DFT results

crystal	space group	case	method	remark	result	observed
alpha-quartz GeO₂	#152	Mo-on-Ge substitution (Mo_Ge), substituted fraction x = 1/9	mBEEF	doubtful: it includes the strain energy of another functional's geometry	substitution energy 0.93 eV	-
Rb₂CuTaSe₄(010)	#70	film thickness 10.4 Å	r2SCAN	-	electron affinity 3.15 eV	-
9R-BaRuO₃	-	-	PBEsol	-	lattice constant a 5.689 Å; lattice constant c 21.52 Å	a = 5.75, c = 21.6 Å (9R, ceramic)
2H-NbSe2	P63/mmc	P substituting for Se, 1 in 16	revTPSS	doubtful: it includes the strain energy of another functional's geometry	substitution energy 1.17 eV	-
Ca₂SnS₄(100)	#55	film thickness 14.1 Å	r2SCAN+D3(BJ)	-	ionization potential 5.58 eV	-
HfAg4Zn5	P4/mmm	(110) surface, 4.3 Å film	HSE06	-	calculated band gap 0.00 eV	-
Sr2YRh4Sb3	P-4m2	neutral Rh vacancy (site 3 of 3), 30-atom cell	optB88-vdW	-	density of states within about 0.4 eV of the Fermi level 0.678 states/eV per atom	-
PH₄I	#129	-	vdW-DF-C09	-	formation energy -0.23 eV per atom	formation enthalpy = -16.7 kcal/mol (298 K)
Zr2TiAl3	P63/mmc	neutral Zr-on-Al antisite, 36-atom cell	r2SCAN+SOC	doubtful: the average over energy may be far from the value at the Fermi level itself, and can even change the other way	density of states within about 0.4 eV of the Fermi level 0.854 states/eV per atom	-
CaMg₅Zn₂	#71	-	PBEsol	-	formation energy -0.10 eV per atom	-
Mo₆Ag	#69	-	PBEsol	-	volume 15.5 Å³ per atom	-
TiHf5NbC7	Cm	neutral Hf vacancy (site 5 of 5), 42-atom cell, from the pure elements	PBEsol	-	formation energy 9.88 eV	-
Cs₂VOF₅(100)	#107	film thickness 6.2 Å	optPBE-vdW	doubtful: it includes the strain energy of another functional's geometry	surface energy 0.24 J/m²	-
In₅GaN₄As₂	#1	Ge-on-As substitution (Ge_As) (next to 1 Ga and 3 In), substituted fraction x = 1/4	PET-OMAD-S (machine-learned potential)	-	substitution energy 0.89 eV	-
face-centered cubic Ir(311)	-	film thickness 3.5 Å	r2SCAN+SOC	doubtful: it includes the strain energy of another functional's geometry	surface energy 2.94 J/m²	-
LaN2	Fm-3m	(110) surface, 8.1 Å film	MS-PBEl	doubtful: the cells may differ in a second way, such as a distortion that only some of them made, so their differences needn't come from the stated change	work function 1.62 eV	-
AuInBi	P63mc	(10-10) surface, 7.8 Å film	PBEsol	doubtful	work function 4.08 eV	-
rock-salt SrPo(001)	-	film thickness 16.9 Å	PBEsol	-	electron affinity 2.82 eV	-
Pd₂CuAl	#47	-	r2SCAN	-	density of states within about 0.4 eV of the Fermi level 0.287 states/eV per atom	-
TiIn(001)	#51	film thickness 10.2 Å	PBEsol	-	calculated band gap 0.00 eV	-
YbAuIn(101̄0)	#189	film thickness 20.2 Å	PBEsol	-	work function 3.38 eV	-
Zr4ZnIn	C2/m	(010) surface, 7.8 Å film	HSE06	doubtful: it includes the strain energy of another functional's geometry	surface energy 1.62 J/m²	-
Ag₃O	#162	-	r2SCAN	-	density of states within about 0.4 eV of the Fermi level 0.169 states/eV per atom	-
Mn3Sb	-	(111) film, about 9 Å thick	LDA	-	net magnetic moment 1.43 μB per atom	-